DFT results

Ge11Si18P3 (P1); DFT (r2SCAN); bulk modulus 82 GPa
orthorhombic BaNiIn₄ (Cmcm, orthorhombic); DFT (r2SCAN); bulk modulus 51 GPa
YAlCO (P63mc); DFT (r2SCAN); bulk modulus 163 GPa
monoclinic C₁₂H₁₂CoO₆ (P2₁/c, monoclinic); r2SCAN+rVV10; bulk modulus 31 GPa
La3Re2O9 (P-1); DFT (r2SCAN); bulk modulus 144 GPa
monoclinic Pd₈Ga₂As (C2/m, monoclinic); DFT (r2SCAN); bulk modulus 155 GPa
monoclinic Ag₄TeO₅ (C2/c, monoclinic); DFT (r2SCAN); bulk modulus 66 GPa
tetragonal Mn₁₅Co₄Ga (P4/mmm, tetragonal); DFT (r2SCAN); bulk modulus 101 GPa
orthorhombic Yb₂Ga (Pnma, orthorhombic); DFT (r2SCAN); bulk modulus 37 GPa
monoclinic ZnIn₂Ga₆ (P2/m, monoclinic); DFT (r2SCAN); bulk modulus 55 GPa
rhombohedral Sc₈AsP₃Se₄ (R3̄m, rhombohedral); DFT (r2SCAN); bulk modulus 92 GPa
tetragonal BaVNiP₂ (I4̄m2, tetragonal); DFT (r2SCAN); bulk modulus 78 GPa
rhombohedral Bi₂FeAlO₆ (R3, rhombohedral); r2SCAN+U; bulk modulus 120 GPa
monoclinic Mn₂VSe₆ (C2/m, monoclinic); r2SCAN+rVV10; bulk modulus 36 GPa
cubic tantalum dihydride (TaH₂) (Fm3̄m, cubic); DFT (r2SCAN); bulk modulus 209 GPa
orthorhombic BaSrGa₄O₈ (Imm2, orthorhombic); DFT (r2SCAN); bulk modulus 87 GPa
tetragonal Ba₇InSb₂O₂ (I4/mmm, tetragonal); r2SCAN+rVV10; bulk modulus 38 GPa
tetragonal Nb₂Ni₉Al (P4/mmm, tetragonal); DFT (r2SCAN); bulk modulus 219 GPa
tetragonal Sc₂CoCu (P4/mmm, tetragonal); DFT (r2SCAN); bulk modulus 97 GPa
tetragonal Zr₃Mn₂Pt (P4/mmm, tetragonal); DFT (r2SCAN); bulk modulus 92 GPa
Ag3IrF7 (Cm); DFT (r2SCAN); bulk modulus 43 GPa
hexagonal Co₆AgP₄ (P6̄m2, hexagonal); DFT (r2SCAN); bulk modulus 220 GPa
Sr2Ag4ZnAl3 (P-4m2); DFT (r2SCAN); bulk modulus 62 GPa
rhombohedral CaMg₂Ag₄Al (R3̄m, rhombohedral); DFT (r2SCAN); bulk modulus 51 GPa